{"formula": "cubic Y2O3", "case": "defect pair of interstitial oxygen and interstitial oxygen, charge 0, atom: Y with 8 O at 2.22 to 2.46 Å, 2.2 Å from the defect", "xc": "PBEsol ΔSCF on r²SCAN geometries", "remark": "such values missed their lab check, which had only other elements", "Y 3d XPS chemical shift vs. the equivalent site in the defect-free crystal [eV]": 0.08, "Y 3d core-level binding energy shift relative to the average over Y sites in the perfect crystal [eV]": 0.05}